Calculated properties

crystal  case  functional  remark  result
Ag solute at the Σ5(001) twist GB in bcc Mo  1.01 solute atoms/nm²  PBEsol  the same calculation in r2SCAN missed its lab check  segregation energy from its most stable site in bulk Mo (negative if bound) (most stable site) -0.87 eV
H diffusion along the coincidence interface of Mo(001) with TiN(001)  matched at 8:9 surface cells, rotated by 45°, TiN strained by -0.7% and -0.7%  r2SCAN  this method missed its lab check; an idealized interface  segregation energy from its most stable site in bulk Mo (negative if bound) -0.74 eV
Cl diffusion along the coincidence interface of Mo(110) with N-terminated WC-type TaN(0001)  matched at 15:14 surface cells, rotated by 0.4°, TaN strained by 1.4% and -0.7%  PBEsol  the same calculation in r2SCAN missed its lab check; an idealized interface  segregation energy from its most stable site in bulk Mo (negative if bound) -1.01 eV
C diffusion along the coincidence interface of Mo(110) with two sheets of graphene  supercell with 16:22 surface unit cells, rotation angle 6.2°, in-plane strains in graphene of -0.1% and -2.6%  r2SCAN+rVV10  the same calculation in r2SCAN missed its lab check; an idealized interface; some host atoms leave their sites in the lowest form  segregation energy from its most stable site in bulk Mo (negative if bound) -1.83 eV